{"formula": "Rb2AgF4", "sg": "I4/mmm", "xc": "r2SCAN", "net magnetic moment [μB/atom]": 0.14}
{"formula": "K3Au3BiSb", "sg": "R3m", "xc": "r2SCAN", "formation energy [eV/atom]": -0.50}
{"formula": "NaAuSe", "sg": "Fddd", "xc": "HSE06", "calculated band gap [eV]": 2.63}
{"formula": "BaAl2TiO6", "sg": "P1", "xc": "r2SCAN+U", "volume [Å³/atom]": 14.2}
{"formula": "SrGa4", "sg": "I4/mmm", "xc": "r2SCAN+rVV10", "bulk modulus [GPa]": 61}
{"formula": "Na5BaBi2", "sg": "I41/amd", "xc": "r2SCAN", "formation energy [eV/atom]": -0.48}
{"formula": "LiCa9", "sg": "R-3m", "xc": "r2SCAN", "volume [Å³/atom]": 41.5}
{"formula": "Cu7Be4Zn3", "sg": "P4/mmm", "xc": "r2SCAN", "formation energy [eV/atom]": -0.11}